Computed values

Calculations on rhombohedral Cu₂AsBr (No. 160) with LDA (VWN) yield an electronic DOS in a window of about ±0.2 eV centered on the Fermi energy of 0.342 states/eV per atom and a mean Fermi speed of 5.155 10⁵ m/s.

With PET-OMAD-S (machine-learned potential), we obtain for Mo3InTe3 (P63/m) (+1% uniaxial strain along [11-20]) an energy difference ΔE with respect to the unstrained lattice of 0.298 meV per atom and an axial stress under uniaxial loading (tensile positive) of 0.366 GPa.